{"compound": "La2YO3", "space_group": "P-3m1", "system": "+2.4% biaxial strain in the (0001) plane, other dimensions held", "method": "MACE-MPA-0 (machine-learned potential)", "remark": "without LO-TO splitting", "maximum zone-center phonon frequency (no LO-TO splitting) [cm^-1]": 312}
{"compound": "rhombohedral NbBSe", "space_group": "R3̄m, no. 166", "method": "HSE06+D3(BJ)", "remark": "without LO-TO splitting", "maximum zone-center phonon frequency (no LO-TO splitting) [cm^-1]": 726}
{"compound": "CaLuS2", "space_group": "P4/mmm", "method": "LDA", "remark": "without LO-TO splitting", "maximum zone-center phonon frequency (no LO-TO splitting) [cm^-1]": 350}
{"compound": "orthorhombic KRb₃Cl₄F₄", "space_group": "Amm2, no. 38", "system": "shear strain of +5.4% between the [001] and [100] directions", "method": "r²SCAN", "remark": "without LO-TO splitting", "maximum zone-center phonon frequency (no LO-TO splitting) [cm^-1]": 428}
{"compound": "rutile VO2", "space_group": "P42/mnm", "system": "+2% uniaxial strain along [110]", "method": "PET-OMat-S (machine-learned potential)", "remark": "without LO-TO splitting", "maximum zone-center phonon frequency (no LO-TO splitting) [cm^-1]": 756, "experiment": "unstrained VO2 (low-temperature phase, P21/c): highest zone-centre phonon = 710 cm⁻¹ (infrared-active, E perpendicular to a_m, infrared spectroscopy)"}
{"compound": "tetragonal Mg₄Sb₂O", "space_group": "I4/mmm, no. 139", "method": "MACE-MPA-0 (machine-learned potential)", "remark": "without LO-TO splitting", "maximum zone-center phonon frequency (no LO-TO splitting) [cm^-1]": 316}
{"compound": "tetragonal ScPd₂Zn₃", "space_group": "P4mm, no. 99", "method": "r²SCAN", "remark": "without LO-TO splitting", "maximum zone-center phonon frequency (no LO-TO splitting) [cm^-1]": 235}
{"compound": "tetragonal AgSnSeF", "space_group": "P4/nmm, no. 129", "method": "PBEsol", "remark": "without LO-TO splitting", "maximum zone-center phonon frequency (no LO-TO splitting) [cm^-1]": 236}